dissociation of ZrF4(AsH3) into ZrF3(AsH3) and F in the gas phase / B2GP-PLYP-D3(BJ)//ωB97X-D3(BJ) (remark: not checked against measurements) / bond strength (BDE, 0 K) 6.74 eV
amorphous SiOCN with 11% H (modelled as Si40O40N18C10H14), reaction Si-N + NH3 → Si-NH2 + H-N of one molecule with one Si-N bond, at one 1.73 Å bond picked as typical, with the attacked Si bonded to 2 O, 1 N and 1 C, and the leaving N to 3 Si at angles of 116° and 118° to the bond, at the transition state / r2SCAN+rVV10 (remark: the glass is a bond-switching model; the attacked bond doesn't fully break; a higher saddle may lie on the way) / Bader charge on Si at the site of attack 3.08 e / Bader charge on the leaving N atom -2.15 e / net Bader charge on the reacting molecule's N -1.47 e / Bader charge of the transferred hydrogen 0.51 e
bare tungsten(110), reaction [C5H14NSi]* + SiH2I2 → I* + [C5H14NSi]SiH2I* at a full inhibitor layer of (dimethylamino)trimethylsilane (bound by SiMe3(NMe2) → SiC5H14N* + ½ H2; 2.0 per nm²), 10 Pa gas pressure, 1.48 nm² cell / transition-state theory on optB88-vdW//r2SCAN+rVV10 (remark: not checked against measurements; with estimated vibrations) / Arrhenius activation energy for reaction from the adsorbed state (400 °C) 0.74 eV / log10 of the forward rate constant from the adsorbed state (s⁻¹) at 400 °C 7.3 / log10 of the reaction probability per impingement at T = 400 °C -6.4
alpha-Al2O3 [R-3c], interstitial N, charge 0, spin 1/2, about C1 symmetry, nucleus: N with 1 O at 1.31 Å and 3 Al at 1.87 to 2.04 Å, part of the defect and with the most spin / HSE06 / ¹⁴N principal hyperfine coupling constant (smallest in magnitude) -12.7 MHz / intermediate-magnitude principal value of the ¹⁴N hyperfine tensor -13.7 MHz / largest-magnitude principal value of the ¹⁴N hyperfine tensor 68.5 MHz / core-polarization contribution to the ¹⁴N isotropic hyperfine coupling constant -26.0 MHz
intermetallic IrAl [Pm-3m], freestanding (110) thin film (t = 0.21 nm), thickness 1 ML, temperature 300 K, current direction [1-10] / r2SCAN (remark: not checked against measurements; magnetic here, unlike the bulk, perhaps spuriously) / G_ball/W (ΔEF = -0.2 eV) 4.09 G₀/nm / G_ball/W (ΔEF = -0.1 eV) 3.96 G₀/nm / G_ball/W (ΔEF = +0.1 eV) 3.89 G₀/nm / G_ball/W (ΔEF = +0.2 eV) 3.85 G₀/nm
wurtzite GaN [P63mc], Li on Ga's site next to interstitial H, charge -1, C3v symmetry, atom: the defect's Li, with 1 H, 3 N and 3 Ga as neighbours / r2SCAN / Einstein frequency along the stiffest axis (all other atoms fixed) 580 cm^-1 / Einstein wavenumber along the intermediate principal axis (all other atoms fixed) 574 cm^-1 / Einstein wavenumber along the softest principal axis (all other atoms fixed) 388 cm^-1
the reaction Ru(dmpd)2* → Ru(dmpd)* + dmpd* on Ru(10-11), dmpd: 2,4-dimethylpentadienyl / optB88-vdW//rev-vdW-DF2 (remark: the same calculation in rev-vdW-DF2 missed its lab check; the path may rise further; only an estimate, as no saddle converged) / forward barrier Ea,fwd, referenced to the adsorbed reactant 0.61 eV / apparent activation energy relative to the gas-phase reactant -0.62 eV
single Mo adatom at an In-substituted close-packed step of Mo(110), with every second edge atom replaced by In / PBEsol (remark: the adatom is metastable, as it's lower once it enters or rearranges the surface; the added element's arrangement is assumed) / total-energy difference, adatom at the base of the step minus adatom on the terrace -0.677 eV
wurtzite AlN with 8.33% In and 8.33% La on the cation sublattice, σ = 0, monodomain, single SQS configuration, Al40In4La4N48 / PBEsol (remark: not checked against measurements) / C11 301 GPa / C12 130 GPa / C13 105 GPa / C33 300 GPa / C44 81 GPa
rock salt ZnO with Mg on 58.3% of the cation sites, stress-free, one quasi-random Mg28Zn20O48 cell / PBEsol (remark: not checked against measurements) / lattice parameter a 4.236 Å
free-standing defect-free H-phase MoS2 monolayer with one Al adatom, at 2% biaxial tensile strain, at its adsorption site / r2SCAN+rVV10 / net Bader charge of Al 1.02 e / closest Al–S distance 2.57 Å / closest Al–Mo distance 3.25 Å
a-SiO2 after densification, one NH3 molecule, lowest-energy interstitial site of one cell, centre 1.84 Å from the nearest pristine host atom, shortest contact with the host H···O 1.84 Å / PBE0-D3(BJ) on r2SCAN+rVV10 geometries (remark: not checked against measurements; the glass is a bond-switching model) / insertion energy (from the gas phase, negative when bound) -0.66 eV
amorphous mixed oxide of indium, gallium and zinc in the atomic proportions 1:3:2, O atom (bonded to 1 In, 1 Ga and 1 Zn; to 1 Ga and 2 Zn without the defect; 2.87 Å from the defect) at an O vacancy (charge +2; the missing O was bonded to 2 In and 2 Zn; nearest metals In at 2.0 Å, In at 2.2 Å, Zn at 2.7 Å, Zn at 3.2 Å and Zn at 3.7 Å) / r2SCAN (remark: not checked against measurements; a learned potential made the glass; without the cell's charged background, about 0.2 eV higher per unit of positive charge; with the core hole its sign may differ) / initial-state contribution to the O 1s binding energy shift from the average over O atoms in the defect-free film -0.18 eV / O 1s binding energy shift without final-state effects, relative to the same atom in the absence of the defect -0.14 eV
C at the Cu(111)/α-quartz SiO2(0001) coincidence interface with O-terminated SiO2, 1 solute per 0.66 nm², 4:1 surface unit cell match, twist angle 0°, SiO2 strain 2.8% and 2.8% / r2SCAN (remark: not checked against measurements; an idealized interface, with no sites tried inside the SiO2; a lower, rearranged form isn't counted; the fracture surfaces are metastable; the conductor would break within itself first; the bare oxygen-rich face may have a lower form) / free-surface segregation energy from an interstitial site in bulk Cu (negative if bound), solute on the Cu fracture surface -1.18 eV
dissociative electron capture by gaseous TaF2(NH2) to give TaF(NH2)⁻ and atomic fluorine / B2GP-PLYP-D3(BJ)//ωB97X-D3(BJ) (remark: not checked against measurements; a ground state's spin is unsure) / minimum energy thermochemically required for the reaction at 0 K 5.88 eV
gaseous GeEt4, name: tetraethylgermane / r2SCAN-D4//ωB97X-D3(BJ) (remark: not checked against measurements) / ionization energy without geometry relaxation 8.71 eV / adiabatic ionization potential 8.05 eV